DFT results

PET-OMat-S (machine-learned potential) run on hexagonal VAl [P-6m2, no. 187], +3% equibiaxial strain in (0001) finished: volume = 15.2 Å^3/atom
rev-vdW-DF2 run on SnPtTe4 [P2/m], -1% biaxial strain in the (010) plane finished: E_strain = 1.701 meV atom⁻¹, average in-plane normal stress (+ tensile, − compressive) = -1.006 GPa
PBE+rVV10L run on tetragonal MnCo6Pt [P4/mmm, no. 123], +1.5% biaxial strain parallel to (100), zero out-of-plane strain finished: largest single-site spin moment (m_max) = 2.507 μ_B
RPBE run on rhombohedral Rb3Au3Sb2 [R-3m, no. 166] (remark: doubtful: it includes the strain energy of another functional's geometry) finished: formation enthalpy = -0.49 eV/atom
r2SCAN run on hcp iridium, -2% equibiaxial strain in (0001) finished: lattice strain perpendicular to the (0001) planes = 1.770 %
rev-vdW-DF2 run on monoclinic ZnC2S4 [P21/c, no. 14], under uniaxial strain of -1.5% in the [001] direction, other dimensions fixed finished: density of electronic states g(E) within roughly 0.4 eV on either side of the Fermi level = 0.272 states/eV per atom, E_strain = 0.862 meV atom⁻¹, uniaxial stress σ (positive in tension) = -0.625 GPa
PET-OMAD-S (machine-learned potential) run on trigonal ordered HgSe0.5Te0.5 [P3m1, no. 156], [11-20] axis strained uniaxially by -2.4% finished: volume = 31.5 Å^3/atom
LDA run on tetragonal PtNiSi2 [P4mm, no. 99] finished: density of electronic states g(E) within roughly 0.2 eV on either side of the Fermi level = 0.268 states/eV per atom, Fermi-surface average of vF = 5.589 10⁵ m/s
PBE run on cubic KInSn [F-43m, no. 216] finished: formation enthalpy = -0.07 eV/atom
r2SCAN run on trigonal TiNbAlC [P-3m1, no. 164], [0001] axis strained uniaxially by +1.2% finished: a-axis lattice constant = 3.071 angstrom, c lattice constant = 14.03 angstrom, calculated density = 5.211 g/cm3, mean nearest-neighbour (NN) spacing = 2.334 angstrom, minimum distance from Ti to its nearest neighbors = 2.115 angstrom, maximum distance from Ti to its first-shell neighbors = 2.115 angstrom
SevenNet-l3i5 (machine-learned potential) run on NiAg [R-3m], +1.5% uniaxial strain along [0001] (remark: without LO-TO splitting) finished: highest optical phonon frequency at Γ = 219 cm-1
PBE run on orthorhombic CeAu4Si2 [Cmmm, no. 65], +3% biaxial strain parallel to (100), zero out-of-plane strain (remark: doubtful) finished: density of electronic states g(E) within roughly 0.2 eV on either side of the Fermi level = 1.374 states/eV per atom, E_strain = 25.42 meV atom⁻¹